Simulation summary

baddeleyite (ZrO2), C-Ga pair (C_O–Ga_Zr), charge 0, spin 1/2, on the O site with 3 Zr at a mean 2.09 Å, about C1 symmetry, nucleus: Zr with 7 O at 2.05 to 2.30 Å and 1 C at 2.76 Å, 2.76 Å from the atom with the most spin
functional: r²SCAN on HSE06 geometries
remark: this charge is never the stable one; the isotropic part lacks core polarization; in a test radical the isotropic part was over 25% off the all-electron value
b(⁹¹Zr) (axial hf coupling, A∥ = a + 2b): -2.50 MHz